## ruthenium niobium nitride (RuNbN2) [P3m1]
DFT (LDA) results
energy of formation: -0.75 eV per atom

## indium gallium aluminum nitride (InGa3Al2N6) [P-4m2]
PBE+D3 results
remark: doubtful: it includes the strain energy of another functional's geometry
energy of formation: -0.84 eV per atom

## RbNi4In2 [I4/mcm]
DFT (PBE) results
energy of formation: 0.07 eV per atom

## CdNiS2 [Fd-3m]
DFT (r2SCAN) results
energy of formation: -0.40 eV per atom

## Rh-Cu compound RhCu [P-6m2]
DFT (PBEsol) results
energy of formation: 0.11 eV per atom

## molybdenum vanadium nitride (MoVN2) [P-6m2]
DFT (LDA) results
remark: doubtful: it includes the strain energy of another functional's geometry
energy of formation: -1.03 eV per atom

## lanthanum copper oxide (LaCuO2) [P3m1]
RPBE results
remark: doubtful: it includes the strain energy of another functional's geometry
energy of formation: -1.83 eV per atom

## TiNbAl6 [C2/m]
DFT (PBE) results
energy of formation: -0.42 eV per atom

## gold platinum tin oxide (Au2PtSnO4) [P-3m1]
PW91 results
remark: doubtful: it includes the strain energy of another functional's geometry
energy of formation: -0.44 eV per atom

## LiCoPO4 [Pnma]
revPBE results
remark: doubtful: it includes the strain energy of another functional's geometry
energy of formation: -1.71 eV per atom

## ordered Sc0.6In0.2Al0.2N [Cm]
DFT (PBEsol) results
remark: doubtful: it includes the strain energy of another functional's geometry
energy of formation: -1.43 eV per atom

## colquiriite-type CrF6LiSr
PBE+U results
energy of formation: -3.52 eV per atom

## Co-Cu compound CoCu3 [P6_3/mmc]
PET-OMat-S (machine-learned potential) results
energy of formation: 0.18 eV per atom

## ruthenium cobalt palladium silicide (Ru2CoPdSi8) [R3m]
SevenNet-l3i5 (machine-learned potential) results
energy of formation: -0.39 eV per atom

## SiGeO4 [P-421m]
DFT (PBE) results
energy of formation: -2.09 eV per atom

## ordered GaSe0.75S0.25 [P3m1]
rVV10 results
remark: doubtful: it includes the strain energy of another functional's geometry
energy of formation: -0.59 eV per atom

## tungsten ruthenium nitride (WRuN2) [P3m1]
revPBE results
remark: doubtful: it includes the strain energy of another functional's geometry
energy of formation: 0.12 eV per atom

## CdHgTe2 [P-4m2]
DFT (r2SCAN) results
remark: doubtful: it includes the strain energy of another functional's geometry
energy of formation: -0.37 eV per atom

## HgPbSSe [P3m1]
DFT (PBEsol) results
energy of formation: -0.21 eV per atom

## Ag-Cu-Ni-In compound AgCuNiIn [F-43m]
PET-OMat-S (machine-learned potential) results
energy of formation: 0.07 eV per atom

## BInN4Sc2 [Cm]
MACE-MPA-0 (machine-learned potential) results
energy of formation: -0.85 eV per atom

## Pt2Ge [P63/mmc]
DFT (r2SCAN) results
remark: doubtful: it includes the strain energy of another functional's geometry
energy of formation: -0.21 eV per atom

## ordered HgS0.875Se0.125 [P3m1]
RPBE results
remark: doubtful: it includes the strain energy of another functional's geometry
energy of formation: 0.12 eV per atom

## titanium phosphide [P-6m2]
MACE-MPA-0 (machine-learned potential) results
energy of formation: -1.08 eV per atom
experiment: TiP (hexagonal, P63/mmc): formation enthalpy = -283 kJ/mol (298 K)